HSE run on Ag2MoBr6, sheet finished: DOS within ~0.4 eV of E_F = 0.212 states/eV per atom, spin polarization near E_F = 34.63 %, largest single-site spin moment (m_max) = 1.730 μB
WC run on ZrTiNb2Mn8 (P3m1) finished: DOS within ~0.4 eV of E_F = 1.435 states/eV per atom
GGA-PBEsol run on Ru7Rh2Ni intermetallic (P3m1, no. 156), Pt-on-Rh substitution (next to 6 Rh and 6 Ru), dopant: Pt, 16.7% finished: DOS within ~0.4 eV of E_F = 1.015 states/eV per atom
HSE run on Ir3Pt intermetallic (C2/m, no. 12) finished: DOS within ~0.4 eV of E_F = 0.812 states/eV per atom
HISS run on Au5Ag4Zn4 intermetallic (P-1, no. 2), neutral Au self-interstitial, supercell size: 26 atoms (remark: doubtful: the cell, or its vacuum, may be too small for this result) finished: DOS within ~0.4 eV of E_F = 0.208 states/eV per atom
HSE run on W3NbSe7Te (P3m1, no. 156), neutral vacant W site (site 2 of 3), supercell size: 48 atoms finished: DOS within ~0.4 eV of E_F = 0.242 states/eV per atom
HSEsol run on BaTeSe2 (P4mm, no. 99), K-on-Ba substitution, substitution level 1/8 finished: DOS within ~0.4 eV of E_F = 0.192 states/eV per atom
r2SCAN+SOC run on Ru17PtRh6 (C2) finished: DOS within ~0.4 eV of E_F = 0.931 states/eV per atom
r2SCAN+D3(BJ) run on Zn7Al intermetallic (Fm-3m, no. 225), neutral Al-on-Zn antisite defect (next to 2 Al and 10 Zn), supercell size: 32 atoms finished: DOS within ~0.4 eV of E_F = 0.299 states/eV per atom
HSE run on Sc3RhGa3Si2 (scandium rhodium gallium silicide) (P31m, no. 157), La-on-Sc substitution, substitution level 1/9 finished: DOS within ~0.4 eV of E_F = 0.242 states/eV per atom
HLE17 run on IrCoSi (P4/nmm), Ru substituting for Ir, 1 in 8 (remark: doubtful: a missing or small moment may come from starting with too little spin, or none) finished: DOS within ~0.4 eV of E_F = 1.094 states/eV per atom
r2SCAN+SOC run on GaY8P3Se4 (R-3m, no. 166), neutral Se-on-P antisite defect, supercell size: 32 atoms finished: DOS within ~0.4 eV of E_F = 0.297 states/eV per atom
GGA-PBEsol run on PtAu2Cu4 (I4/mmm), Al substituting for Pt, 1 in 4 finished: DOS within ~0.4 eV of E_F = 0.339 states/eV per atom
r²SCAN run on martensitic SnCo2Nb, neutral vacant Sn site (14-fold site), supercell size: 32 atoms finished: DOS within ~0.4 eV of E_F = 0.274 states/eV per atom, spin polarization near E_F = 78.99 %, net spin magnetization integrated over the cell = 19.96 μB, largest single-site spin moment (m_max) = 1.407 μB
r²SCAN run on Y8SbTe4Se3 (R-3m, no. 166) finished: DOS within ~0.4 eV of E_F = 0.433 states/eV per atom
r²SCAN run on Ca2Ni4CuGe3 (P-4m2), neutral Ni-on-Ge antisite (4-fold site), 30-atom cell finished: DOS within ~0.4 eV of E_F = 0.623 states/eV per atom